Calculated properties

Formula; Symmetry; System; Theory; Remark; Total magnetic moment per atom [μ_B/atom]
NaCoF4; Cmmm; -1.5% (001) biaxial strain; DFT-PBE; -; 0.7
Li12Mn4SO11; Amm2; +3% (010) biaxial strain; DFT (r2SCAN); not the ground state; 0.6